compound	symmetry	case	method	remark	result
Ca₂MgS₃(001) surface	Immm	film thickness 11.6 Å	HISS	doubtful: it includes the strain energy of another functional's geometry	γ_surf 0.97 J/m²
InSn2Te4	I-42d	(110) surface, 7.4 Å film	WC	-	WF 4.66 eV
Sc₃Sb₂Te	C2/m	Sb-site As (As_Sb), 1 out of 10	PBEsol	-	energy of substitution -0.80 eV
Y₅Rh₂Pt	Fmmm	neutral missing Rh atom (v_Rh), 32-atom supercell, referenced to the pure elements	r2SCAN+rVV10	-	formation energy E_f 2.42 eV
CdZnS2	Pmn21	(100) surface, 3.9 Å film	HSE06	-	ionization potential 6.88 eV
V₄AlC₂P	P6̄m2	-	HSE06	-	N(E) within ~0.2 eV of EF 0.317 states/eV per atom
TiNbCo2Si2	Cm	-	TM	-	N(E) within ~0.4 eV of EF 0.613 states/eV per atom
HfPo(112̄0) surface	P6₃/mmc	film thickness 5.6 Å	PET-MAD-S 1.6 (machine-learned potential)	-	γ_surf 0.69 J/m²
ZrTaN₃(001) surface	Pnma	film thickness 12.0 Å	r2SCAN+rVV10+SOC	-	γ_surf 3.34 J/m²
KInO₂	R3̄m	neutral Li interstitial (Liᵢ), supercell size: 28 atoms	optB86b-vdW	-	computed largest gap near EF 2.306 eV; computed energy of the lowest unoccupied state relative to the highest occupied state 0.000 eV
Co₈Al₃B	P422	-	MACE-MPA-0 (machine-learned potential)	-	ΔHf -0.01 eV atom⁻¹
TaCu₂Al	P4mm	Al-site Ga (Ga_Al), 1 out of 8	r²SCAN	-	unit-cell parameter a 2.829 Å; lattice parameter c 6.917 Å; average distance from the dopant site to its 13 nearest neighbors 2.762 Å; volume change per atom -0.035 %